* α-cristobalite SiO2(101) with 4.9 single silanols per nm², band of the C-C stretch of CH3 bonded to C (mixed with the N-C stretch of CH2 bonded to C and N; rock of CH3 bonded to C; the lower in wavenumber of 2 such; one mode per cell) at the reacting site before the step O-Hf(NEtMe)(OH)2* + H2O → O-Hf(OH)3* + HNEtMe (earlier: Hf(NEtMe)4 binds at O-H and loses NEtMe as HNEtMe, then H2O replaces the grafted group's NEtMe with OH, releasing HNEtMe (twice)), 1.6 nm² cell: r²SCAN+rVV10 average length of the bonds undergoing the stretching vibration 1.526 Å, Cartesian spring constant between the bonded atoms along the internuclear axis 17.5 eV/Å², weight of the assigned motion in the band 35 %